* MgPb₄Te₂S₂Se [C2/m]: LC-ωPBE+SOC (remark: doubtful: the cell and its end members may not have kept one structure) ΔE_mix vs. C2/m MgPb₄S₄Se and C2/m MgPb₄Te₄Se 35.95 meV/atom